First-principles data

| crystal | symmetry | method | remark | theoretical VBM–CBM gap [eV] | experiment |
|---|---|---|---|---|---|
| tetragonal Tl$_{2}$ZnGeO$_{4}$ | No. 82 | HSE06 | - | 3.40 | - |
| rhombohedral LiPaN$_{2}$ | No. 166 | HSE06 | - | 3.02 | - |
| orthorhombic NdAgPo$_{2}$ | No. 19 | HSE06 | 4f levels left out | 1.11 | - |
| orthorhombic BiScMoO$_{6}$ | No. 29 | HSE06 | - | 3.31 | - |
| tetragonal Mg$_{2}$Pt$_{2}$Al | No. 139 | r²SCAN | - | 0.00 | - |
| rock-salt LiF | - | HSE06 | - | 11.79 | band gap = 13.6 eV (direct, at zone centre) |
| ZrO2 | P21/m | DD-r²SCANH with spin-orbit coupling | - | 6.70 | ZrO2 (phase not stated): band gap = 5.8 eV (gate oxide) |
| monoclinic InTeBr | No. 14 | HSE06 | - | 2.52 | - |
| Ca2Ga2O5 | Ima2 | DD-r²SCANH with spin-orbit coupling | - | 5.37 | - |
| hexagonal NaHg$_{2}$O$_{2}$Br | No. 180 | HSE06 | - | 3.00 | - |
| orthorhombic NaAuTe | No. 51 | HSE06 | - | 1.66 | - |
| triclinic Cu$_{2}$NbCl$_{7}$ | No. 1 | HSE06 | - | 1.34 | - |